Computed values

| crystal | system | method | remark | solute segregation energy from its most stable site in bulk Ir to the most favourable segregation site (negative for exothermic segregation) [eV] |
|---|---|---|---|---|
| Ru at the Σ5 (210)[001] symmetric tilt grain boundary in fcc Ir | solute coverage of 1.21 nm⁻² | DFT-PBEsol | the same calculation in r2SCAN missed its lab check; the solute's site lies off the boundary plane | -0.01 |